Computed values

Compound & Space group & System & Method & Result \\
\hline
WC-type TaN & - & +4.5% shear strain between [1-100] and [11-20] & optB88-vdW & D(E) averaged from about 0.2 eV below to about 0.2 eV above E$_F$ 0.029 states/eV per atom \\
Y2PdMn3In4 & P-4m2 & - & DFT-PBEsol & D(E) averaged from about 0.2 eV below to about 0.2 eV above E$_F$ 0.781 states/eV per atom; DOS spin polarization near E$_F$ -24.91 %; largest on-site spin moment 3.810 μ_B \\